amorphous InGaO_x (In/Ga = 1/1), O atom (neighbours Ga at 1.82 Å (which has 4 O), Ga at 1.90 Å (4 O), In at 2.25 Å (5 O), In at 2.56 Å (7 O); 2.57 Å from the defect) at an O vacancy (charge +2; the missing O was bonded to 2 In and 1 Ga; nearest metals Ga at 2.5 Å, In at 2.5 Å, In at 2.6 Å, Ga at 2.7 Å and In at 3.4 Å) by r²SCAN (remark: such values missed their lab check; a learned potential made the glass) -> nuclear quadrupole coupling constant C_Q of ¹⁷O 4.76 MHz, quadrupolar asymmetry parameter ηQ 0.35
amorphous In-Ga-Zn oxide (In:Ga:Zn = 2:1:1), O atom (bonded to 2 In, 1 Ga and 1 Zn; 3.52 Å from the defect) at an O vacancy holding one H (charge +1; as H on metal; the missing O was bonded to 3 In and 1 Zn; nearest metals Zn at 1.9 Å, In at 2.1 Å, In at 2.5 Å, In at 2.6 Å and Zn at 3.5 Å) by r²SCAN (remark: such values missed their lab check; a learned potential made the glass) -> nuclear quadrupole coupling constant C_Q of ¹⁷O 2.40 MHz, quadrupolar asymmetry parameter ηQ 0.64
amorphous InGaZnO4, O atom (bonded to 2 In, 1 Ga and 1 Zn; 3.29 Å from the defect) at an O vacancy (charge 0; the missing O was bonded to 3 In and 1 Ga; nearest metals Ga at 1.4 Å, In at 1.9 Å, In at 2.2 Å, In at 2.6 Å and Ga at 3.4 Å) by r²SCAN (remark: such values missed their lab check; a learned potential made the glass) -> nuclear quadrupole coupling constant C_Q of ¹⁷O -1.63 MHz, quadrupolar asymmetry parameter ηQ 0.52
amorphous In-Ga-Zn oxide (In:Ga:Zn = 3:1:2), O atom (bonded to 1 In, 1 Ga and 1 Zn at 1.82 to 2.08 Å), defect-free, quenched sample 3 by LAK on r2SCAN geometries (remark: such values missed their lab check; a learned potential made the glass) -> nuclear quadrupole coupling constant C_Q of ¹⁷O 4.39 MHz
amorphous multicomponent oxide with In, Ga and Zn cations in a mole ratio of 4:2:3, O atom (of a hydroxyl; neighbours In at 2.24 Å (which has 5 O), In at 2.26 Å (6 O), In at 2.32 Å (6 O); H at 0.984 Å; 0.98 Å from the defect) at interstitial H (charge -1; as a hydroxyl; nearest metals In at 2.3 Å, Zn at 2.5 Å, In at 2.6 Å, Zn at 2.8 Å and In at 2.9 Å) by HSE06 on r2SCAN geometries (remark: such values missed their lab check; a learned potential made the glass; metals trap two of the electrons, and in HSE06 such forms are almost never as stable as charge +1; includes a lasting rearrangement of the glass) -> nuclear quadrupole coupling constant C_Q of ¹⁷O -5.20 MHz, quadrupolar asymmetry parameter ηQ 0.26
amorphous In2O3, O atom (bonded to 4 In; 3.12 Å from the defect) at interstitial H (charge +1; as a hydroxyl; nearest metals In at 2.6 Å, In at 2.6 Å, In at 2.6 Å, In at 3.1 Å and In at 3.5 Å) by LAK on r2SCAN geometries (remark: such values missed their lab check; a learned potential made the glass) -> nuclear quadrupole coupling constant C_Q of ¹⁷O 2.55 MHz
amorphous In-Ga-Zn oxide (In:Ga:Zn = 2:2:1), O atom (bonded to 2 In, 1 Ga and 1 Zn; 2.81 Å from the defect) at interstitial H (charge -1; as a hydroxyl; nearest metals Zn at 2.3 Å, Zn at 2.4 Å, Ga at 2.7 Å, Zn at 2.7 Å and Ga at 2.7 Å) by r²SCAN (remark: such values missed their lab check; a learned potential made the glass; the structure isn't a minimum in HSE06; metals trap two of the electrons, and in HSE06 such forms are almost never as stable as charge +1) -> nuclear quadrupole coupling constant C_Q of ¹⁷O -1.60 MHz, quadrupolar asymmetry parameter ηQ 0.44
amorphous multicomponent oxide with In, Ga and Zn cations in a mole ratio of 3:2:1, O atom (bonded to 3 In and 1 Zn; 2.77 Å from the defect) at an O vacancy (charge +2; the missing O was bonded to 3 In and 1 Ga; nearest metals In at 2.1 Å, In at 2.5 Å, In at 2.5 Å, Ga at 2.8 Å and Ga at 3.7 Å) by r²SCAN (remark: such values missed their lab check; a learned potential made the glass) -> nuclear quadrupole coupling constant C_Q of ¹⁷O 2.70 MHz, quadrupolar asymmetry parameter ηQ 0.29
amorphous In-Ga-Zn oxide (In:Ga:Zn = 5:1:3), O atom (bonded to 1 In, 1 Ga and 2 Zn; 2.75 Å from the defect) at interstitial H (charge +1; as a hydroxyl; nearest metals In at 2.3 Å, In at 2.5 Å, In at 2.6 Å, Ga at 2.6 Å and In at 3.2 Å) by r²SCAN (remark: such values missed their lab check; a learned potential made the glass) -> nuclear quadrupole coupling constant C_Q of ¹⁷O 2.56 MHz, quadrupolar asymmetry parameter ηQ 0.85
amorphous In-Zn oxide (In:Zn = 1:2), O atom (bonded to 3 In and 1 Zn; to 2 In and 2 Zn without the defect; 3.84 Å from the defect) at an O vacancy holding one H (charge +1; as H on metal; the missing O was bonded to 1 In and 3 Zn; nearest metals Zn at 1.6 Å, Zn at 2.3 Å, In at 2.3 Å, Zn at 2.9 Å and Zn at 3.6 Å) by HSE06 on r2SCAN geometries (remark: such values missed their lab check; a learned potential made the glass; includes a lasting rearrangement of the glass) -> nuclear quadrupole coupling constant C_Q of ¹⁷O 2.24 MHz
amorphous In-Ga oxide (In:Ga = 3:1), O atom (bonded to 2 In and 1 Ga at 1.83 to 2.18 Å), defect-free, quenched sample 4 by r²SCAN (remark: such values missed their lab check; a learned potential made the glass) -> nuclear quadrupole coupling constant C_Q of ¹⁷O 3.39 MHz, quadrupolar asymmetry parameter ηQ 0.46
amorphous multicomponent oxide with In, Ga and Zn cations in a mole ratio of 1:1:2, O atom (bonded to 1 In and 2 Zn at 1.88 to 2.06 Å), defect-free, quenched sample 3 by LAK on r2SCAN geometries (remark: such values missed their lab check; a learned potential made the glass) -> nuclear quadrupole coupling constant C_Q of ¹⁷O 3.65 MHz
amorphous multicomponent oxide with In, Ga and Zn cations in a mole ratio of 1:3:2, O atom (bonded to 2 In, 1 Ga and 1 Zn; 3.58 Å from the defect) at interstitial H (charge -1; as a hydroxyl; nearest metals Zn at 2.6 Å, Ga at 2.6 Å, Ga at 2.7 Å, In at 3.3 Å and In at 3.3 Å) by r²SCAN (remark: such values missed their lab check; a learned potential made the glass; metals trap two of the electrons, and in HSE06 such forms are almost never as stable as charge +1) -> nuclear quadrupole coupling constant C_Q of ¹⁷O 2.14 MHz, quadrupolar asymmetry parameter ηQ 0.70
amorphous multicomponent oxide with In, Ga and Zn cations in a mole ratio of 1:2:1, O atom (bonded to 2 In and 1 Zn at 1.91 to 2.09 Å), defect-free, quenched sample 4 by r2SCAN with semicore states (remark: such values missed their lab check; a learned potential made the glass) -> nuclear quadrupole coupling constant C_Q of ¹⁷O 5.80 MHz
amorphous multicomponent oxide with In, Ga and Zn cations in a mole ratio of 1:3:6, O atom (bonded to 1 Ga and 3 Zn at 1.83 to 2.25 Å), defect-free, quenched sample 1 by r2SCAN with semicore states (remark: such values missed their lab check; a learned potential made the glass) -> nuclear quadrupole coupling constant C_Q of ¹⁷O 2.65 MHz
amorphous multicomponent oxide with In, Ga and Zn cations in a mole ratio of 4:1:1, O atom (bonded to 3 In and 1 Zn at 2.00 to 2.32 Å), defect-free, quenched sample 4 by HSE06 on r2SCAN geometries (remark: such values missed their lab check; a learned potential made the glass) -> nuclear quadrupole coupling constant C_Q of ¹⁷O -2.84 MHz
amorphous Ga-Zn oxide (Ga:Zn = 1:5), O atom (bonded to 1 Ga and 2 Zn; 3.72 Å from the defect) at interstitial H (charge -1; as H on metal; nearest metals Zn at 1.7 Å, Zn at 1.8 Å, Zn at 2.6 Å, Zn at 3.3 Å and Zn at 3.3 Å) by LAK on r2SCAN geometries (remark: such values missed their lab check; a learned potential made the glass; usually not the lowest form at this charge) -> nuclear quadrupole coupling constant C_Q of ¹⁷O 3.76 MHz
amorphous InZnO_x (In/Zn = 2/1), O atom (bonded to 3 In; 1.90 Å from the defect) at interstitial H (charge -1; as a hydroxyl; nearest metals In at 2.5 Å, In at 2.8 Å, In at 2.8 Å, In at 3.1 Å and In at 3.4 Å) by HSE06 on r2SCAN geometries (remark: such values missed their lab check; a learned potential made the glass; metals trap two of the electrons, and in HSE06 such forms are almost never as stable as charge +1; includes a lasting rearrangement of the glass) -> nuclear quadrupole coupling constant C_Q of ¹⁷O 4.19 MHz
amorphous multicomponent oxide with In, Ga and Zn cations in a mole ratio of 5:1:6, O atom (bonded to 4 Zn; 2.77 Å from the defect) at interstitial H (charge -1; as H on metal; nearest metals Zn at 1.7 Å, In at 2.0 Å, In at 2.8 Å, In at 3.0 Å and Zn at 3.1 Å) by r²SCAN (remark: such values missed their lab check; a learned potential made the glass; usually not the lowest form at this charge; the sign means little, as η is near 1) -> nuclear quadrupole coupling constant C_Q of ¹⁷O 1.71 MHz, quadrupolar asymmetry parameter ηQ 0.96
amorphous InZnO_x (In/Zn = 1/3), O atom (bonded to 1 In and 3 Zn; 3.06 Å from the defect) (the lower in coupling of 2 such) at an O vacancy (charge +2; the missing O was bonded to 1 In and 3 Zn; nearest metals In at 2.1 Å, Zn at 2.3 Å, Zn at 2.7 Å, Zn at 3.1 Å and Zn at 3.2 Å) by r²SCAN (remark: such values missed their lab check; a learned potential made the glass) -> nuclear quadrupole coupling constant C_Q of ¹⁷O -2.20 MHz, quadrupolar asymmetry parameter ηQ 0.26
amorphous multicomponent oxide with In, Ga and Zn cations in a mole ratio of 3:1:1, O atom (bonded to 3 In and 1 Ga; 2.84 Å from the defect) at interstitial H (charge -1; as a hydroxyl; nearest metals Zn at 2.3 Å, Zn at 2.5 Å, In at 2.5 Å, In at 2.8 Å and Ga at 3.0 Å) by r²SCAN (remark: such values missed their lab check; a learned potential made the glass; metals trap two of the electrons, and in HSE06 such forms are almost never as stable as charge +1; includes a lasting rearrangement of the glass) -> nuclear quadrupole coupling constant C_Q of ¹⁷O -2.45 MHz, quadrupolar asymmetry parameter ηQ 0.71
amorphous InGaO_x (In/Ga = 1/2), O atom (bonded to 1 In and 2 Ga; 2.88 Å from the defect) at an O vacancy holding one H (charge +1; as H on metal; the missing O was bonded to 2 In and 2 Ga; nearest metals Ga at 1.8 Å, Ga at 2.2 Å, In at 2.3 Å, In at 2.7 Å and Ga at 3.5 Å) by HSE06 on r2SCAN geometries (remark: such values missed their lab check; a learned potential made the glass; includes a lasting rearrangement of the glass) -> nuclear quadrupole coupling constant C_Q of ¹⁷O 5.55 MHz
amorphous In-Ga oxide (In:Ga = 2:1), O atom (bonded to 2 In and 1 Ga; 2.74 Å from the defect) at an O vacancy holding one H (charge +1; as H on metal; the missing O was bonded to 1 In and 2 Ga; nearest metals Ga at 2.1 Å, Ga at 2.5 Å, In at 3.1 Å, Ga at 3.2 Å and Ga at 3.6 Å) by HSE06 on r2SCAN geometries (remark: such values missed their lab check; a learned potential made the glass) -> nuclear quadrupole coupling constant C_Q of ¹⁷O 5.98 MHz
amorphous multicomponent oxide with In, Ga and Zn cations in a mole ratio of 10:1:1, O atom (bonded to 3 In at 2.02 to 2.13 Å), defect-free, quenched sample 2 by HSE06 on r2SCAN geometries (remark: such values missed their lab check; a learned potential made the glass) -> nuclear quadrupole coupling constant C_Q of ¹⁷O 4.83 MHz